Simulation summary

We ran DFT (r2SCAN) on the Si-doped Σ13 (510)[001] symmetric tilt grain boundary of bcc W (segregant areal density 1.3 nm^-2) (remark: this method missed its lab check) and found that its segregation energy at the most stable site, relative to the most stable site in bulk W (negative = bound) is -2.09 eV.

When Cl diffusion along the coincidence interface of W(001) with TiN(001) (near-coincidence 8:9 cell, rotated through 45°, TiN layer under -0.2% and -0.2% in-plane strain) is calculated with DFT (PBEsol) (remark: the same calculation in r2SCAN missed its lab check; an idealized interface), the ΔE for moving the solute from its most stable bulk W site to the segregation site (negative = downhill) is -3.71 eV.